| Crystal | Symmetry | Case | Theory | Remark | Result |
|---|---|---|---|---|---|
| ordered Hg₀.₅Cd₀.₅O | Pnnm | (0 1 0) surface plane | r²SCAN+rVV10 | - | IP 6.27 eV |
| LiNbO3-type zinc metastannate | - | (011̄5) surface plane | DFT (r2SCAN) | may be polar | surface energy σ 1.64 J m-2 |